According to r2SCAN+rVV10, Y2PdTe (space group R-3m) has a formation energy of -1.17 eV atom⁻¹.
According to r²SCAN, Ni₂Ge (dinickel germanide) (space group P-62m) has a formation energy of -0.26 eV atom⁻¹. As measured, Ni2Ge (Pnma) has a formation enthalpy of -26.3 kcal/mol, or -0.38 eV/atom (298 K).
According to r2SCAN+rVV10, C7H5N (space group Pc) has a formation energy of 0.20 eV atom⁻¹.
According to r²SCAN, Sn₄AgIr₃Ba₂ (space group P-4m2) has a formation energy of -0.44 eV atom⁻¹.
According to r2SCAN+rVV10, TlLa2CuSe4 (space group Cmcm) has a formation energy of -1.58 eV atom⁻¹.
At the r²SCAN level, Pt₂IrCa₈ (space group Cm) shows a formation energy of -0.51 eV atom⁻¹.
According to r²SCAN, Sc₄SiPSe₂ (space group P2/m) has a formation energy of -1.60 eV atom⁻¹.
According to r²SCAN, Nb₄SiC₂S (space group P-6m2) has a formation energy of -0.76 eV atom⁻¹.
At the r²SCAN level, CuNpAsH (space group P4/nmm) shows a formation energy of -0.73 eV atom⁻¹.
At the r2SCAN+U level, MnCoIO₆ (space group P-31c) shows a formation energy of -1.06 eV atom⁻¹.
At the r²SCAN level, CsYTe3O8 (space group R-3) shows a formation energy of -1.82 eV atom⁻¹.
According to r2SCAN+U, ZnCuBa₂O₄ (space group P4/mmm) has a formation energy of -2.05 eV atom⁻¹.